[ωB97X-D3(BJ)] the reactant complex of the gas-phase ligand exchange Sb(N(CH3)2)3 + Al(CH3)3 → Sb(N(CH3)2)2(CH3) + Al(N(CH3)2)(CH3)2, singlet: Sb-N distance (bond that the reaction breaks) = 2.13 Å, Sb-N Mayer bond order (bond that the reaction breaks) = 0.67, Al-C distance (bond that the reaction breaks) = 1.99 Å, Al-C Mayer bond order (bond that the reaction breaks) = 1.02, Sb-C distance (bond that the reaction forms) = 3.52 Å, Sb-C Mayer bond order (bond that the reaction forms) = 0.03
[ωB97X-D3(BJ)] transition state of the gas-phase ligand exchange Sb(N(CH3)2)3 + AlH3 → SbH(N(CH3)2)2 + AlH2(N(CH3)2), singlet PES: Sb-N distance (breaking bond) = 2.42 Å, Sb-N Mayer bond order (breaking bond) = 0.36, Al-H distance (breaking bond) = 1.71 Å, Al-H Mayer bond order (breaking bond) = 0.47, Sb-H distance (forming bond) = 1.95 Å, Sb-H Mayer bond order (forming bond) = 0.43